DFT results

Task: estimate the r2SCAN+rVV10 result for platinum cobaltate delafossite.
Answer: atomic volume 10 A^3/atom

Q: What does DFT (r2SCAN) give for Li3Pb4 (P4/mmm)?
A: The atomic volume is 24 A^3/atom.

Q: What does DFT (r2SCAN) give for hexagonal NaBaAs (P-62m, #189)?
A: The atomic volume is 30 A^3/atom.

Q: What does DFT (PBEsol) give for tetragonal Li2NiH5 (P4/mmm, #123)?
A: The atomic volume is 8 A^3/atom.

Q: What does DFT (r2SCAN) give for tetragonal AcNiGe2Si (I4mm, #107)?
A: The atomic volume is 19 A^3/atom.

Q: What does rev-vdW-DF2 give for (HF)(NF3) (P21)?
A: The atomic volume is 14 A^3/atom.

Q: What does DFT (r2SCAN) give for Sc3PO3 (P63/mmc)?
A: The atomic volume is 14 A^3/atom.

Q: What does DFT (r2SCAN) give for K2LiTlF6 (Fm-3m)?
A: The atomic volume is 15 A^3/atom.

Q: What does DFT (r2SCAN) give for tetragonal LiN (I-4m2, #119)?
A: The atomic volume is 9 A^3/atom.

Q: What does r2SCAN+rVV10 give for GeSO4 (Pnma)?
A: The atomic volume is 13 A^3/atom.

Q: What does DFT (r2SCAN) give for triclinic MnBe2Al2 (P-1, #2)?
A: The atomic volume is 13 A^3/atom.

Q: What does DFT (r2SCAN) give for hexagonal LiZrIr2 (P6_3/mmc, #194)?
A: The atomic volume is 16 A^3/atom.